First-principles data

r2SCAN+U+rVV10 run on TlCuCoCl5 [P1] finished: average atomic basin volume of thallium from Bader analysis = 30.2 Å3, average atomic basin volume of copper from Bader analysis = 11.2 Å3, average atomic basin volume of cobalt from Bader analysis = 12.7 Å3, average atomic basin volume of chlorine from Bader analysis = 28.3 Å3
r2SCAN run on Zn2Ir2B [Cmcm] finished: average atomic basin volume of iridium from Bader analysis = 17.0 Å3, average atomic basin volume of zinc from Bader analysis = 11.6 Å3, average atomic basin volume of boron from Bader analysis = 6.0 Å3
r2SCAN+rVV10 run on C14H12N4O5 [P-1] finished: average atomic basin volume of carbon from Bader analysis = 9.6 Å3, average atomic basin volume of hydrogen from Bader analysis = 5.9 Å3, average atomic basin volume of oxygen from Bader analysis = 15.6 Å3, average atomic basin volume of nitrogen from Bader analysis = 10.1 Å3
r2SCAN run on ZnRh5Sc2Ge2 [P4/mbm] finished: average atomic basin volume of scandium from Bader analysis = 10.7 Å3, average atomic basin volume of rhodium from Bader analysis = 18.9 Å3, average atomic basin volume of zinc from Bader analysis = 12.8 Å3, average atomic basin volume of germanium from Bader analysis = 13.0 Å3
r2SCAN run on CsCl-type InLa finished: average atomic basin volume of lanthanum from Bader analysis = 26.4 Å3, average atomic basin volume of indium from Bader analysis = 35.5 Å3
r2SCAN+rVV10 run on C5H8AgBrN2 [C2/m] finished: average atomic basin volume of silver from Bader analysis = 24.2 Å3, average atomic basin volume of carbon from Bader analysis = 9.6 Å3, average atomic basin volume of nitrogen from Bader analysis = 10.5 Å3, average atomic basin volume of hydrogen from Bader analysis = 6.5 Å3, average atomic basin volume of bromine from Bader analysis = 38.4 Å3
r2SCAN run on Ti10Si3Sb3 [P-62m] finished: average atomic basin volume of titanium from Bader analysis = 12.3 Å3, average atomic basin volume of silicon from Bader analysis = 23.4 Å3, average atomic basin volume of antimony from Bader analysis = 26.6 Å3
r2SCAN run on ZnPd14Mn [Amm2] finished: average atomic basin volume of manganese from Bader analysis = 10.8 Å3, average atomic basin volume of palladium from Bader analysis = 15.4 Å3, average atomic basin volume of zinc from Bader analysis = 11.5 Å3
r2SCAN+rVV10 run on AgGe2TeSe2 [Cmc21] finished: average atomic basin volume of silver from Bader analysis = 23.4 Å3, average atomic basin volume of germanium from Bader analysis = 21.6 Å3, average atomic basin volume of tellurium from Bader analysis = 34.0 Å3, average atomic basin volume of selenium from Bader analysis = 28.5 Å3
r2SCAN run on W3MnB3 [Cmcm] finished: average atomic basin volume of tungsten from Bader analysis = 13.0 Å3, average atomic basin volume of manganese from Bader analysis = 9.3 Å3, average atomic basin volume of boron from Bader analysis = 8.3 Å3
r2SCAN run on La2Ag2Zn15 [R-3m] finished: average atomic basin volume of lanthanum from Bader analysis = 22.3 Å3, average atomic basin volume of silver from Bader analysis = 18.6 Å3, average atomic basin volume of zinc from Bader analysis = 15.6 Å3
r2SCAN run on Ta5Ti [P2_1/m] finished: average atomic basin volume of titanium from Bader analysis = 11.1 Å3, average atomic basin volume of tantalum from Bader analysis = 19.2 Å3